Calculated properties

compound, space group, theory, result
BiMg2GaO6, R3, r2SCAN, calculated least direct gap 1.94 eV; calculated band gap with spin-orbit coupling 1.85 eV
K4Ta2S11, P-1, r2SCAN+rVV10 shifted to the HSE06 gap, refractive index at 589 nm (at 51° from a) 2.31; refractive index at 589 nm (at 38° from c) 2.40; refractive index at 589 nm (at 38° from b) 2.42